Calculated properties

Compound  Symmetry  Case  Method  Remark  Defect formation enthalpy ΔH<sub>f</sub> [eV]  lab value
Bi<sub>3</sub>SbTe<sub>6</sub>  -  neutral Vac<sub>Te</sub> center (site 5 of 6) in a sheet, 20-atom supercell, elemental reference states  DFT (PBE)  -  1.3  -
TiNb<sub>2</sub>AlC<sub>2</sub>  P3m1  neutral Al<sub>Ti</sub> center (6-fold site), 48-atom supercell, elemental reference states  PET-MAD-S 1.6 (machine-learned potential)  -  3.0  -
zinc monoselenide  -  neutral Vac<sub>Se</sub> center, selenium-rich, 32 atoms/cell  DFT-LDA  doubtful: it includes the strain energy of another functional's geometry  4.3  -
Ti5Se4  I4/m  neutral C interstitial, 27-atom cell, Ti-rich  r2SCAN meta-GGA  -  1.5  -
boehmite (HAlO<sub>2</sub>)  Cmc2<sub>1</sub>  neutral Vac<sub>O</sub> center (4-fold site), referenced to the elemental phases, 32 atoms per supercell, biaxial ε<sub>∥</sub> = +0.8% in (010)  PBE+D3(BJ)  -  7.0  -
MnRhP<sub>4</sub>  P2/m  neutral O<sub>i</sub> center, 24-atom supercell, elemental reference states  DFT (PBE)  doubtful: it includes the strain energy of another functional's geometry  2.0  -
GaAlPSb  P3m1  neutral P-on-Ga antisite, 36-atom cell, from the pure elements  DFT-LDA  doubtful: it includes the strain energy of another functional's geometry  2.0  -
GeSi<sub>7</sub>  P-43m  neutral Vac<sub>Si</sub> center (next to 1 Ge and 3 Si), germanium-rich, 32 atoms/cell  r2SCAN meta-GGA  doubtful: it includes the strain energy of another functional's geometry  4.0  -
niobium disilicide  P3<sub>2</sub>12  neutral Nb<sub>Si</sub> center, niobium-rich, 27 atoms/cell  DFT (PBEsol)  -  1.3  -
Cd2HgS2Se  P3m1  neutral H interstitial, 24-atom cell, from the pure elements  revPBE  doubtful: it includes the strain energy of another functional's geometry  1.1  -
MnPd2  Pnma  neutral Mn-on-Pd antisite (site 1 of 2), 24-atom cell, Mn-rich  DFT (PBEsol)  -  0.4  -
HfSSe  P3m1  neutral Vac<sub>Se</sub> center (site 1 of 4), 36-atom supercell, elemental reference states  MACE-MPA-0 (machine-learned potential)  doubtful: it includes the strain energy of another functional's geometry  2.6  -
silicon(IV) oxide  Ima2  neutral Vac<sub>O</sub> center (site 2 of 3), silicon-rich, 36 atoms/cell  r²SCAN+D3(BJ)-ATM  doubtful: it includes the strain energy of another functional's geometry  1.4  -
SnSiO4  Cmmm  neutral O interstitial, 24-atom cell, from the pure elements  SevenNet-l3i5 (machine-learned potential)  -  1.9  -
Si5Ge3  P1  neutral Si vacancy (site 2 of 5), 32-atom cell, Ge-rich  DFT (PBEsol)  -  3.0  -
MgHgSeTe  R3m  neutral Mg vacancy, 28-atom cell, from the pure elements  DFT (PBEsol)  -  3.4  -
rhombohedral graphite (carbon)  -  neutral Vac<sub>C</sub> center, 32-atom supercell, elemental reference states  AIREBO (force field)  doubtful: it includes the strain energy of another functional's geometry  7.9  C (graphite, P63/mmc): vacancy formation energy 7 eV (experimental estimate)
TaMo<sub>2</sub>N<sub>3</sub>  Pmm2  neutral Mo<sub>Ta</sub> center, 24-atom supercell, elemental reference states  DFT (PBE)  -  1.6  -
Li<sub>2</sub>Si  R-3m  neutral Vac<sub>Li</sub> center (13-fold site), silicon-rich, 24 atoms/cell  DFT (PBE)  doubtful: it includes the strain energy of another functional's geometry  0.9  -
SnSiGe<sub>2</sub>  P-4m2  neutral Sn<sub>Ge</sub> center, 32-atom supercell, elemental reference states  BLYP  doubtful: it includes the strain energy of another functional's geometry  0.7  -
CdSnF<sub>6</sub>  R-3  neutral Vac<sub>Cd</sub> center, 32-atom supercell, elemental reference states  SevenNet-0 (machine-learned potential)  -  8.1  -
GaAl3O6  R3  neutral Ga-on-Al antisite (site 2 of 3), 40-atom cell, from the pure elements  LAK  doubtful: it includes the strain energy of another functional's geometry  3.1  -
GdRuPdSi2  I-4m2  neutral Pd-on-Si antisite, 25-atom cell, from the pure elements  DFT (PBE)  -  1.3  -
Sn3GeO8  Cmmm  neutral Sn vacancy (site 1 of 2), 24-atom cell, from the pure elements  MACE-MPA-0 (machine-learned potential)  -  11.0  -
HfTiC<sub>2</sub>  P4/mmm  neutral Vac<sub>Ti</sub> center, 32-atom supercell, elemental reference states  DFT (PBEsol)  -  8.7  -
MgHgF<sub>4</sub>  Cmmm  neutral Hg<sub>Mg</sub> center, -0.8% equibiaxial strain parallel to (100) ({110} of the underlying tetragonal lattice), 24-atom simulation cell, pure elements as reservoirs  DFT (PBE)  -  6.6  -
ST12 germanium  -  neutral F<sub>i</sub> center, 24-atom supercell, elemental reference states  PET-MAD-S 1.6 (machine-learned potential)  -  -2.3  -
Chevrel-phase BaMo<sub>6</sub>S<sub>8</sub>  -  neutral Vac<sub>S</sub> center (4-fold site), 30-atom supercell, elemental reference states  PET-OMAD-S (machine-learned potential)  -  3.4  -
Ni<sub>6</sub>In<sub>2</sub>BiSb  P2  neutral Vac<sub>In</sub> center (site 2 of 2), 30-atom supercell, elemental reference states  DFT-LDA  doubtful: it includes the strain energy of another functional's geometry  2.9  -
ThRu<sub>2</sub>  I4<sub>1</sub>/amd  neutral Ru<sub>Th</sub> center, biaxially strained by +1% in the (001) plane, supercell of 24 atoms, thorium-rich  DFT (PBEsol)  -  3.0  -
tungsten mononitride  P6<sub>3</sub>mc  neutral Vac<sub>N</sub> center, nitrogen-rich, 36 atoms/cell  PET-MAD-S 1.6 (machine-learned potential)  -  1.8  -
In<sub>2</sub>PAs  R3m  neutral In<sub>i</sub> center, 32-atom supercell, elemental reference states  r2SCAN meta-GGA  doubtful  3.4  -